Computed values

* missing O atom with 2 H atoms added, near the boundary of amorphous HfO2 on amorphous In2O3, 6.5 Å deep in a-In2O3, measured from interface 1: HSE06 (remark: one site in one model; shallow levels aren't counted; the passivant doesn't stay bonded at the defect; a nearby site is lower; a lower state of another sort isn't counted; includes a wider rearrangement of the stack) stable charge state q for any E_F in the a-In2O3 gap 4 e